Calculated properties

monoclinic fergusonite LuNbO$_4$, -1% biaxial strain in the (001) plane by HSE (remark: without LO-TO splitting) -> highest-frequency Γ mode without LO–TO splitting 840 1/cm
ordered Sn$_{0.75}$Ge$_{0.25}$O (space group No. 146) by r²SCAN -> highest zone-center phonon frequency of the computed cell 493.6 1/cm, formation energy referenced to the P213 phases of SnO and GeO -4.688 meV per atom
CaLi$_2$As$_2$ (space group No. 164) by GGA-PBEsol -> ρλ figure of merit for c-axis transport 151.9 10⁻¹⁶ Ω m²
CaCP$_2$ (space group No. 166) by GGA-PBEsol (remark: doubtful) -> conduction-band effective mass 0.23 m₀
CaAuMgSi2 (space group I-4m2) by DFT-LDA -> density of states within about 0.2 eV of the Fermi energy 0.210 states/eV per atom
Heusler Rh2CuSn (space group Fm-3m) by DFT-LDA -> density of states within about 0.2 eV of the Fermi energy 0.388 states/eV per atom, Fermi-surface average of v$_F$ 5.240 10⁵ m/s
MgBi2O6 (space group P42/mnm), +1% biaxial strain in the (001) plane, other dimensions held by PET-OMat-S (machine-learned potential) -> lowest q = 0 optical phonon frequency ν$_{opt}$ (minus sign if imaginary) 38.26 1/cm
K2PdF3Cl (space group Amm2) by GGA-PBEsol -> calculated electronic band gap 1.4 eV
KAgZnSeS (space group No. 2) by r²SCAN -> ΔH$_f$ -0.9 eV atom⁻¹
ordered Sc$_{0.5}$Al$_{0.5}$N (space group No. 12) by HSE -> calculated electronic band gap 2.7 eV
ordered K$_{0.75}$Rb$_{0.25}$Cl (space group No. 65) by MACE-MPA-0 (machine-learned potential) -> ΔH$_f$ -2.1 eV atom⁻¹
Cu$_2$CoCrO$_4$ (space group No. 12), +1.2% biaxial strain in the (001) plane by GGA-PBEsol -> largest O–ligand distance in the first coordination shell 1.972 Å, out-of-plane strain ε$_⊥$ for the (001) orientation -0.708 %